Simulation summary

According to r²SCAN, Sn2In6Ca in P-3m1, No. 164 has a N(E_F) with SOC of 0.42 per eV per atom.
At the r2SCAN+rVV10 level, ZrHgCuI6 in Cm, No. 8 shows a N(E_F) with SOC of 0.16 per eV per atom.
According to r²SCAN, Nb4VW3 in Pmmm has a N(E_F) with SOC of 0.82 per eV per atom and an E_coh with spin-orbit coupling of 6.61 eV atom⁻¹.
According to r2SCAN+rVV10, BiIn4Te3 in I4/mmm has a N(E_F) with SOC of 0.36 per eV per atom.
According to r²SCAN, ZnAu2Hf in P63/mmc, No. 194 has a N(E_F) with SOC of 0.56 per eV per atom.
At the r²SCAN level, PaCr2Na3S6 in C2/m, No. 12 shows a N(E_F) with SOC of 0.26 per eV per atom.
According to r²SCAN, SnGa6Mg2 in Imm2, No. 44 has a N(E_F) with SOC of 0.32 per eV per atom.
At the r²SCAN level, Zn2Pt4Zr3 in C2/m, No. 12 shows a N(E_F) with SOC of 0.57 per eV per atom and an E_coh with spin-orbit coupling of 5.38 eV atom⁻¹.
At the r²SCAN level, NbRhIrPt in Pmmm shows a N(E_F) with SOC of 0.65 per eV per atom and an E_coh with spin-orbit coupling of 6.42 eV atom⁻¹.
At the r²SCAN level, Al2Pt9Nb in P4/mmm, No. 123 shows a N(E_F) with SOC of 0.40 per eV per atom and an E_coh with spin-orbit coupling of 5.70 eV atom⁻¹.
At the r²SCAN level, TaNp2UN4 in P2/m, No. 10 shows a N(E_F) with SOC of 0.60 per eV per atom.
According to r²SCAN, BaMgAgAu in R3m has a N(E_F) with SOC of 0.50 per eV per atom.